Simulation summary

Y2GeO5 (Pnma), temperature: 300 by Boltzmann equation in PET-MAD, on a structure that the potential relaxed and DFT didn't → direction-averaged lattice thermal conductivity at 300 K from the phonon BTE with a machine-learning interatomic potential 7.53 W/mK, lattice thermal conductivity (LTC) along the highest-LTC direction, MLFF-based BTE, 300 K 10.71 W/mK, min. principal κL (300 K, BTE, MLIP) 5.74 W/mK, lattice thermal conductivity anisotropy ratio κ_max/κ_min at 300 K (BTE, machine-learned potential) 1.86, MLIP-BTE average κ_lat at 300 K with no isotope scattering 7.55 W/mK, average phonon linewidth as a percentage of frequency at 300 K from a BTE calculation with a machine learning potential (MLP) 2.08 %
triclinic Rb₂SnTe₃ (P-1, no. 2), temperature: 300 by Boltzmann equation in PET-MAD, on a structure that the potential relaxed and DFT didn't → direction-averaged lattice thermal conductivity at 300 K from the phonon BTE with a machine-learning interatomic potential 0.33 W/mK, lattice thermal conductivity (LTC) along the highest-LTC direction, MLFF-based BTE, 300 K 0.41 W/mK, min. principal κL (300 K, BTE, MLIP) 0.21 W/mK, lattice thermal conductivity anisotropy ratio κ_max/κ_min at 300 K (BTE, machine-learned potential) 1.92, MLIP-BTE average κ_lat at 300 K with no isotope scattering 0.33 W/mK, average phonon linewidth as a percentage of frequency at 300 K from a BTE calculation with a machine learning potential (MLP) 6.58 %